{"compound": "elementary step *RuI → *Ru + *I on Ru(0001)", "method": "harmonic transition-state theory on optB88-vdW//rev-vdW-DF2", "remark": "the same calculation in rev-vdW-DF2 missed its lab check on barriers; an earlier saddle may be higher", "log10(k_rev/s⁻¹) at 300 °C, per site at unit coverages": 7.9}
{"compound": "a-SiO₂ (normal density, bond-switching model)", "system": "reaction Si-O + H2O → Si-OH + H-O of one molecule with one Si-O bond, for one 1.62 Å Si–O bond chosen for its low-energy transition state, attacked Si coordinated by 4 O, leaving O by 2 Si, Si–O–Si angle 122°", "method": "PBE0-D3(BJ) on r²SCAN+rVV10 geometries", "remark": "the same calculation in r2SCAN+rVV10 missed its lab check on reaction energies; the glass is a bond-switching model; the attacked bond doesn't fully break", "reaction energy relative to the gas-phase molecule and the pristine glass (negative = exothermic) [eV]": 0.03}